Computed values

rev-vdW-DF2 run on Ru/Si-terminated CsCl-structured RuSi(110) with adsorbed cyclo[CCHCHCHCH] (remark: this method missed its lab check) finished: formation energy referenced to gas-phase CH4 and H2 = 5.68 eV
rev-vdW-DF2 run on Al(CH3)2 adsorbed on Al-terminated θ-CuAl2(001) precovered with 15.7 Al per nm², 1.46 nm² cell (remark: this method missed its lab check on clean surfaces) finished: energy of formation from Al(s), CH4(g) and H2(g) = 0.66 eV, adsorption energy difference from the bare surface (positive if weaker) = -0.11 eV
HSE run on H interstitial in low-density amorphous InGaZnO4 (4.75 g/cm³), mean over 3 sites with 2 In + 1 Zn around the hydroxyl's O, Fermi level at the conduction band minimum, against ½H2 (remark: a learned potential made the glass; not checked against measurements) finished: energy required to form the defect in charge state +1 = -0.37 eV
r²SCAN run on N on O's site in amorphous In-Ga-Zn oxide (In:Ga:Zn = 5:1:3), at an O site originally bonded to Ga at 1.92 Å, Zn at 2.14 Å, In at 2.26 Å, In at 2.28 Å, Fermi level at the conduction band minimum, against ½N2 and ½O2 (remark: a learned potential made the glass; not checked against measurements, and a related check on crystals missed; one site in one model) finished: energy required to form the defect in charge state +1 = 5.08 eV, energy required to form the defect in charge state -1 = 3.88 eV
optB88-vdW//rev-vdW-DF2 run on CH3NC on the γ-TiAl(110) surface terminated by Al (remark: the same calculation in rev-vdW-DF2 missed its lab check) finished: E_f [CH4(g)/NH3(g)/H2(g) reference] = 1.76 eV
rev-vdW-DF2 run on Ni(cyclo[CCHCHCHCH]) adsorbed on Si-terminated NiSi2(111) (remark: this method missed its lab check; some starts fell apart, so it may be short-lived) finished: energy of formation from Ni(s), CH4(g) and H2(g) = 5.03 eV
r²SCAN run on substitutional N on the O site in amorphous In-Zn-O (In:Zn = 1:2), at an O site originally bonded to Zn at 1.92 Å, Zn at 1.99 Å, Zn at 2.06 Å, In at 2.28 Å, Fermi level at the conduction band minimum, against ½N2 and ½O2 (remark: a learned potential made the glass; not checked against measurements, and a related check on crystals missed; a single hole may be bound too weakly; one site in one model) finished: energy required to form the defect in charge state 0 = 4.20 eV
DD-PBE0 run on N on O's site in amorphous Ga-Zn oxide (Ga:Zn = 5:1), at an O site originally bonded to Ga at 1.82 Å, Ga at 1.84 Å, Ga at 1.95 Å, Fermi level at the conduction band minimum, against ½N2 and ½O2 (remark: a learned potential made the glass; not checked against measurements, and a related check on crystals missed; one site in one model; may include the glass's own relaxation) finished: energy required to form the defect in charge state -1 = 2.86 eV
rev-vdW-DF2 run on CF2C(O)CC(CF3)O(ads) on Ir(211) (remark: this method missed its lab check) finished: ΔEf [H2O(g)/CH4(g)/HF(g)/H2(g) reference] = 8.24 eV
r²SCAN run on N on O's site in amorphous In-Ga oxide (In:Ga = 1:2), at an O site originally bonded to Ga at 1.84 Å, Ga at 1.88 Å, In at 2.17 Å, Fermi level at the conduction band minimum, against ½N2 and ½O2 (remark: a learned potential made the glass; not checked against measurements, and a related check on crystals missed; one site in one model; includes a lasting rearrangement of the glass) finished: energy required to form the defect in charge state +1 = 5.52 eV
RPBE//rev-vdW-DF2 run on adsorbed P atom on Co(0001) (remark: the same calculation in rev-vdW-DF2 missed its lab check) finished: formation energy referenced to gas-phase PH3 and H2 = -0.98 eV
rev-vdW-DF2 run on Ru(CH3)Cl(CO)3 on the Al-terminated (100) surface of RuAl (remark: this method missed its lab check; some starts fell apart, so it may be short-lived) finished: ΔEf (vs. Ru(s), CH4(g), H2O(g), HCl(g), H2(g)) = 3.78 eV
rev-vdW-DF2 run on BCl2 adsorbed on Rh(111) (remark: this method missed its lab check) finished: E_f [HCl(g)/BH3(g)/H2(g) reference] = -3.27 eV
HSE run on near-interface N vacancy in SiO2/Si3N4, 1.1 Å into the amorphous SiO2 from interface 1, at a site bonded to 3 Si, Fermi level at the VBM of amorphous Si3N4, against N2 molecules (remark: one site in one model; the defect moves or rebonds away from this site; not converged with the cell's size; not checked against measurements) finished: formation energy of the +1 charge state = 0.64 eV
r2SCAN+rVV10//rev-vdW-DF2 run on Al(CH3CH(CH2)CH3)3Cl adsorbed on the Al-terminated Al3Ti(110) surface (remark: the same calculation in rev-vdW-DF2 missed its lab check) finished: energy of formation from Al(s), CH4(g), HCl(g) and H2(g) = 6.11 eV
r2SCAN+rVV10//rev-vdW-DF2 run on SiH2F on the Si-terminated PtSi(011) surface (axes b < a < c) (remark: the same calculation in rev-vdW-DF2 missed its lab check) finished: E_f [HF(g)/SiH4(g)/H2(g) reference] = -2.17 eV